First-principles data

When (CH3)3CNH2 adsorbed on Ru(0001) precovered with 1.3 cod per nm² (1.59 nm² cell, cod: 1,5-cyclooctadiene) is calculated with RPBE//rev-vdW-DF2 (remark: the same calculation in rev-vdW-DF2 missed its lab check on clean surfaces; the clean surface's cell may differ in width), the change in adsorption energy relative to the clean surface (positive = weaker binding) is 0.33 eV.